Simulation summary

## calcium manganese fluoride CaMnF6 (space group C2/m, #12), (010) face, 8.6 Å thin film
r2SCAN+rVV10 results
largest spin moment on one atom: 2.533 μB